Simulation summary

Cs₃H₂(SH) in No. 25 / r2SCAN+rVV10 / ΔHf -0.6 eV/atom
Rb₂NaAs in No. 63 / HSE06 / ΔHf -0.3 eV/atom